DFT results

* Ir3 Ni2 Sr1 [#191]: r²SCAN ρλ product along the least favorable axis 10.7 ×10⁻¹⁶ Ω m²
* F4 Sn1 [#65]: r2SCAN+rVV10 average net Bader charge per Sn atom 2.82 e, average net Bader charge per F atom -0.70 e
* LaNb2Al4 [I4/mmm]: r²SCAN K0 105 GPa
* La2PtGa2 [C2/m]: r²SCAN n(La 5d) per atom summed over filled states 2.0, La 5d-band center vs. EF (occupied states) -2.12 eV, n(La 4f) per atom summed over filled states 0.2, La 4f-band center vs. EF (occupied states) -1.52 eV, n(Pt 5d) per atom summed over filled states 8.9, Pt 5d-band center vs. EF (occupied states) -3.38 eV
* S6 Sb2 Sc1 Tl3 [#12]: r2SCAN+rVV10 mean atoms-in-molecules (AIM) basin volume for Tl 28.6 Å3, mean atoms-in-molecules (AIM) basin volume for Sc 10.5 Å3, mean atoms-in-molecules (AIM) basin volume for Sb 19.8 Å3, mean atoms-in-molecules (AIM) basin volume for S 26.6 Å3
* Co1 Cs2 Mn1 S4 [#70]: r2SCAN+rVV10 n(S 3p) per atom summed over filled states 4.9, occupied S 3p band centre relative to the VBM -3.05 eV
* Ba3 F2 In2 O5 [#139]: GW (G0W0 from r2SCAN) calculated smallest direct band-gap energy Eg,dir 4.84 eV, quasiparticle residue at the top of the valence band 0.78, quasiparticle renormalization factor Z at the CBM 0.84, calculated band gap with SOC 3.85 eV, calculated minimum direct band gap with spin-orbit coupling 4.80 eV
* Ni3 Sb5 Te1 [#10]: r²SCAN first-neighbor distance r(Ni–Sb) 2.54 Å, first-neighbor distance r(Ni–Te) 2.54 Å
* C22H26Cd2N8O18 [#2]: HSE06 calculated smallest direct band-gap energy Eg,dir 3.65 eV, calculated band gap with SOC 3.63 eV
* Br8 Rb1 Sn2 V1 [#2]: r2SCAN+U+rVV10 valence band edge splitting ΔEv between spin channels 0.03 eV, E_CBM(opposite spin) − E_CBM 1.30 eV
* SrEr2S4 [Pnma]: r²SCAN hole effective mass along the a axis 0.49 m0, hole mass parallel to the c-axis 1.4 m0, m*h,b 2.5 m0
* Au3 Pd4 Ta1 [#12]: r²SCAN lightness (L*) 81, CIELAB a* 0.00, CIE b* -4, colour coordinate C* (CIELAB) 4
* Cr1 F1 Se2 Si1 [#123]: r²SCAN intensity reflection coefficient at 450 nm 24 %, intensity reflection coefficient at 550 nm 27 %, intensity reflection coefficient at 633 nm 39 %, intensity reflection coefficient at 650 nm 40 %
* Al7 La1 Ni5 [#44]: r²SCAN interband part of Im ε(ω) at a photon energy of 3 eV 15, interband part of Im ε(ω) at a photon energy of 5 eV 11
* Ca11 In1 Sb9 [#45]: r2SCAN+rVV10 average net Bader charge per Ca atom 1.39 e, average net Bader charge per In atom 0.14 e, average net Bader charge per Sb atom -1.72 e
* Ba2FeIr3O12 [R-3m]: r²SCAN K0 124 GPa